Computed values

Q: What does B3LYP, of the electrons alone, at long wavelengths give for Li2AlBTe4 in I-4?
A: The optical birefringence is 0.071 and the RI is 2.444.

Q: What does r2SCANh, of the electrons alone, at long wavelengths give for rhombohedral PbTiO₃ in R3m?
A: The optical birefringence is 0.159 and the RI is 2.493.
Measurements on PbTiO3 (P4mm) find a refractive index of 2.668 (ceramic, at 633 nm).

Task: estimate the r2SCANh, of the electrons alone, at long wavelengths result for Bi2BeO4 in Fddd.
Answer: optical birefringence 0.063 and RI 2.390

Q: What does r2SCAN+U, of the electrons alone, at long wavelengths give for tetragonal RhVO₄ in I4₁md?
A: The optical birefringence is 0.235 and the RI is 3.969.

Task: estimate the r2SCAN+U, of the electrons alone, at long wavelengths result for orthorhombic Ba₆Sr₄Mg₂Ga₂OsTa₂W₃O₃₀ in Immm.
Answer: optical birefringence 0.190 and RI 2.406

Task: estimate the r2SCANh, of the electrons alone, at long wavelengths result for rhombohedral Li₂CaSn₂Te₄ in R3m.
Answer: optical birefringence 0.694 and RI 3.396

Task: estimate the HSE06, of the electrons alone, at long wavelengths result for monoclinic LuTaO₄ in P2/c.
Answer: optical birefringence 0.080 and RI 2.016

Q: What does HSE06, on the structure from r2SCAN+U, of the electrons alone, at long wavelengths give for CaVO3 in Pnma?
A: The optical birefringence is 0.015 and the RI is 1.866.

Q: What does r2SCANh, of the electrons alone, at long wavelengths give for tetragonal AgAlSi₂As₄ in I4̄?
A: The optical birefringence is 0.063 and the RI is 3.319.

Q: What does r2SCAN, of the electrons alone, at long wavelengths give for BaGa2O4 in P21?
A: The optical birefringence is 0.022 and the RI is 1.797.

Task: estimate the B3LYP, of the electrons alone, at long wavelengths result for monoclinic GeO₂ in C2/m.
Answer: optical birefringence 0.188 and RI 1.753
Experiment gives GeO2 (hexagonal, P3121) a size of the birefringence of 0.04. Experiment gives GeO2 (quartz, P3121) a refractive index of 1.735.

Q: What does HSE06, on the structure from r2SCAN, of the electrons alone, at long wavelengths give for marcasite LiO₂ in Pnnm?
A: The optical birefringence is 0.124 and the RI is 1.653.

Task: estimate the HSE06, on the structure from r2SCAN+U, of the electrons alone, at long wavelengths result for Cu5O2(AsO4)2 in P-1.
Answer: optical birefringence 0.174 and RI 1.976

Q: What does r2SCAN, of the electrons alone, at long wavelengths give for MgGa6Al5Nb3O24 in Cm?
A: The optical birefringence is 0.625 and the RI is 2.110.

Task: estimate the r2SCAN, of the electrons alone, at long wavelengths result for ScTaO4 in P21/c.
Answer: optical birefringence 0.123 and RI 2.203

Task: estimate the r2SCAN, of the electrons alone, at long wavelengths result for tetragonal RbTaO₃.
Answer: optical birefringence 0.117 and RI 2.189

Task: estimate the HSE06, of the electrons alone, at long wavelengths result for beta-BiTaO₄.
Answer: optical birefringence 0.104 and RI 2.260

Q: What does HSE06, on the structure from r2SCAN, of the electrons alone, at long wavelengths give for orthorhombic CaMgMn₂O₄ in Cmmm?
A: The optical birefringence is 0.003 and the RI is 1.987.

Q: What does HSE06, on the structure from r2SCAN+U, of the electrons alone, at long wavelengths give for monoclinic SrFeP₂O₇ in P2₁/c?
A: The optical birefringence is 0.010 and the RI is 1.649.

Task: estimate the r2SCAN0, of the electrons alone, at long wavelengths result for tetragonal Hf₂ZrO₆ in I4₁/amd.
Answer: optical birefringence 0.013 and RI 1.892

Task: estimate the HSE06, of the electrons alone, at long wavelengths result for trigonal TiO₂ in P3̄1m.
Answer: optical birefringence 0.152 and RI 2.467
Experimentally, TiO2 (phase not stated) has a refractive index of 2.7 (in the visible). Experimentally, TiO2 (rutile, P42/mnm) has a size of the birefringence of 0.287 (visible).

Q: What does HSE06, on the structure from r2SCAN+U, of the electrons alone, at long wavelengths give for monoclinic NiWO₄ in P2/c?
A: The optical birefringence is 0.129 and the RI is 2.223.

Task: estimate the r2SCAN, of the electrons alone, at long wavelengths result for monoclinic Pb₃In₂S₆ in C2/m.
Answer: optical birefringence 0.135 and RI 3.170

Task: estimate the r2SCAN, of the electrons alone, at long wavelengths result for monoclinic GeS₂ in C2/c.
Answer: optical birefringence 0.179 and RI 2.208
In the lab, GeS2 (amorphous) shows a refractive index of 2.2 (at 589 nm).

Task: estimate the r2SCAN, of the electrons alone, at long wavelengths result for trigonal Tl₃InSb₂Te₂Se₄ in P3̄m1.
Answer: optical birefringence 0.021 and RI 4.286

Q: What does HSE06, on the structure from r2SCAN+U, of the electrons alone, at long wavelengths give for LiNbO3-type NiTiO₃?
A: The optical birefringence is 0.140 and the RI is 2.287.

Task: estimate the r2SCAN+U, of the electrons alone, at long wavelengths result for Na3Li2Cu3Ti4O12 in C2/m.
Answer: optical birefringence 0.302 and RI 2.225

Q: What does r2SCAN, of the electrons alone, at long wavelengths give for BaTiO(BO3)F in P63?
A: The optical birefringence is 0.048 and the RI is 1.842.

Task: estimate the HSE06, on the structure from r2SCAN+U, of the electrons alone, at long wavelengths result for monoclinic Cu₂Ti₂SnO₈ in C2/m.
Answer: optical birefringence 0.316 and RI 2.136

Task: estimate the r2SCAN+U, of the electrons alone, at long wavelengths result for gamma′-V₂O₅.
Answer: optical birefringence 0.442 and RI 2.222
Measurements on V2O5 (Pmmn) find a refractive index of 2.42.

Q: What does r2SCAN, of the electrons alone, at long wavelengths give for rhombohedral Na₁₁LiAl₄F₂₄ in R3̄?
A: The optical birefringence is 0.002 and the RI is 1.358.

Q: What does r2SCAN0, of the electrons alone, at long wavelengths give for trigonal Lu₂Si₂O₇ in P3̄1m?
A: The optical birefringence is 0.113 and the RI is 1.614.
Experimentally, Lu2Si2O7 (C2/m) has a refractive index of 1.74 (Ce-doped).